Simulation summary

Compound, Space group, Method, Result
In2O4Sn, No. 40, r²SCAN, calculated density 5.29 g/cm³; signed distance to the hull of all other phases (positive above) 248 meV/atom; cohesion energy 4.25 eV/atom
ThCr2Si2-type KNi2Se2, No. 139, r²SCAN, calculated density 5.18 g/cm³; signed distance to the hull of all other phases (positive above) 39 meV/atom; cohesion energy 3.67 eV/atom; DOS at E_F 0.55 per eV per atom